crystal  system  method  remark  AR [fΩ m²]  mean reflection coefficient for electrons [%]  area-normalised Landauer conductance, G/A [×10¹⁵ S/m²]
the fcc Cu(111) / 4 atomic planes of rock-salt ZrN(001) / fcc Cu(111) junction  listed from the bottom up, matched at 15:8:15 surface cells, strained by up to 1.7%, close-packed rows parallel, the two leads aligned  r2SCAN + Landauer transport  this method missed its lab check on sharp joins of pure metals; an idealized interface  3.29  78.6  0.2389
Σ61 (11 1 0)[001] symmetric tilt grain boundary in bcc Ta  -  LAK + Landauer transport  the same calculation in r2SCAN missed its lab check  0.344  36.8  1.071